Calculated properties

Calculations on cubic Laves phase HoPt2 with r2SCAN meta-GGA yield a density of states within about 0.4 eV of the Fermi level of 1.784 states/eV per atom, a spin polarisation near the Fermi level of -67.56 % and a largest spin moment on one atom of 3.491 μB. With HISS+SOC, we obtain for the tetragonal CsH4KPd(100) surface [I-4m2] (d_slab = 9.1 Å) an ionization potential of 5.64 eV. With DFT-LDA, we obtain for a lead-on-gallium substitution (site 1 of 3) in orthorhombic Ga4InLa2Pd3 [C222] (1-in-12 replacement) (remark: doubtful: it includes the strain energy of another functional's geometry) a substitution energy of 0.88 eV. Calculations on a thin (10-10)-oriented layer of AlGa2Zr6 (film thickness ~13 Å, plane indexed on the ordered lattice, Zn replacing the outermost Ga atoms) with DFT (PBEsol) yield a density of states within about 0.2 eV of the Fermi level of 1.474 states/eV per atom. Calculations on a neutral aluminum vacancy (11-fold site) in cubic Al4Cu9 [P-43m] (52-atom supercell) with r2SCAN+D4 yield a density of states within about 0.4 eV of the Fermi level of 0.226 states/eV per atom. With HISS, we obtain for a thin (100)-oriented layer of CaInN (film thickness ~11 Å, plane indexed on the ordered lattice, Tl replacing the outermost In atoms) a theoretical band gap of 0.00 eV. With r2SCAN+SOC, we obtain for Lu substituting for Sc (5-fold site) in Sc5Te3 [P-31m] (1 in 30) a density of states within about 0.4 eV of the Fermi level of 0.801 states/eV per atom. With r2SCAN meta-GGA, we obtain for neutral antisite tantalum on the bismuth sublattice in rhombohedral double perovskite Ba2BiO6Ta (40-atom supercell) a net spin moment of the cell of 2 μB. With DD-r2SCANH, we obtain for orthorhombic H2IRbSe [Pmma] a theoretical widest gap near the Fermi level of 6.144 eV and a theoretical gap between filled and empty levels of 6.144 eV. Calculations on a boron-on-silicon substitution (site 2 of 3) in monoclinic O7Si3Zn [Cc] (1-in-12 replacement) with DFT (PBEsol) (remark: doubtful: the moment doesn't fit the electron count, so bands are partly filled on this k-mesh) yield a net spin moment of the cell of 0.869 μB and a largest spin moment on one atom of 0.089 μB. Calculations on a 2D sheet of triclinic BaBi2F12 [P-1] (1-layer) with HISS yield a theoretical band gap of 6.16 eV. Calculations on cubic antiperovskite NSbSr3 with DFT (PBEsol) yield a volume of 27.2 Å³ per atom.